Formula & Space group & Case & Method & Result \\
\hline
ordered Hf$_{0.2}$Ti$_{0.8}$N(010) surface & Immm & 6.4 Å thick film & r2SCAN & average DOS within approximately ±0.2 eV of the Fermi level 0.392 states/eV per atom \\
RhNiCuGa(110) surface & F-43m & 10.2 Å thick film & PBEsol & average DOS within approximately ±0.2 eV of the Fermi level 0.670 states/eV per atom \\
SrMnNiGe$_{2}$ & I-4m2 & - & HSE06 & average DOS within approximately ±0.2 eV of the Fermi level 0.325 states/eV per atom; near-E$_{F}$ spin polarization 29.51 %; maximum local spin moment 3.847 μB \\
Sb3Se4 & R-3m & sheet, 1 layer & LDA & average DOS within approximately ±0.2 eV of the Fermi level 0.374 states/eV per atom \\
D019 MoIr$_{3}$(0001) surface & - & 4.4 Å thick film & optB88-vdW & average DOS within approximately ±0.2 eV of the Fermi level 1.109 states/eV per atom \\
Ti$_{3}$Ta$_{2}$Ru$_{4}$Co(110) surface & P4mm & 4.3 Å thick film & HISS & average DOS within approximately ±0.2 eV of the Fermi level 0.641 states/eV per atom \\
Zr$_{4}$ZnIn(110) surface & C2/m & 7.2 Å thick film & r2SCAN & average DOS within approximately ±0.2 eV of the Fermi level 0.835 states/eV per atom \\
CaZnGa$_{3}$(100) surface & I4mm & 6.2 Å thick film & PBEsol & average DOS within approximately ±0.2 eV of the Fermi level 0.419 states/eV per atom \\
Mn$_{4}$Co$_{3}$Ni & P4/mmm & - & r²SCAN+rVV10 & average DOS within approximately ±0.2 eV of the Fermi level 0.622 states/eV per atom; near-E$_{F}$ spin polarization 85.19 %; maximum local spin moment 3.466 μB \\
In4GaTe3Se2 & R-3m & (11-20) surface, 4.2 Å film & PBEsol & average DOS within approximately ±0.2 eV of the Fermi level 0.135 states/eV per atom \\
TiNb$_{4}$C$_{4}$ & I4/m & - & HSE06 & average DOS within approximately ±0.2 eV of the Fermi level 0.346 states/eV per atom \\
LaAg$_{2}$Zn & - & (11-20)-oriented slab, ca. 11 Å thick, in the ordered crystal's own setting, outermost Ag sites occupied by Au & PBEsol & average DOS within approximately ±0.2 eV of the Fermi level 0.735 states/eV per atom \\